A N–Ta defect pair (N_S–Ta_W) in 2H-S2W in P6_3/mmc (2H polytype, at the measured lattice, charge 0, atom: Ta with 1 N at 2.03 Å and 5 S at 2.45 to 2.48 Å, part of the defect) was studied in PBEsol ΔSCF on r²SCAN geometries (remark: such values missed their lab check, which had only other elements; the frozen core may make Ta's shifts 10 to 20% too large), where its Ta 4f XPS chemical shift vs. Ta on the W site (q = -1) equals 0.40 eV.
Within r²SCAN ΔSCF, a Ta atom (bonded to 6 N at 1.85 to 2.66 Å; bonded to the added N; 0.3 Å outside the electrode's outer plane) at N on O's site (2.1 Å into the amorphous HfO2 from the electrode's outer plane) in a stack of amorphous HfO2 layer between (001)-oriented TaN electrodes with an additional 4.8 oxygen atoms per square nanometre (remark: atoms' shifts narrowly missed their lab check; one small model of the interface; the stack has a lower, rebuilt form; includes a wider rearrangement of the stack) is found to have a change in the same atom's Ta 4f binding energy on introducing the defect of 0.25 eV.